Q: What does r²SCAN give for the (010) face of MnFe3Co in Imm2 (t_film = 5.2 Å) (remark: doubtful: it includes the strain energy of another functional's geometry)?
A: The surface energy per unit area is 1.39 J/m^2.